DFT results

* rutile TiO$_2$, W substitutional on Ti, charge 0, spin 1, about Cs symmetry, nucleus: Ti with 6 O at 1.99 to 2.06 Å, with the most spin: r²SCAN on HSE06 geometries (remark: not checked against measurements) ⁴⁷Ti QCC 12.3 MHz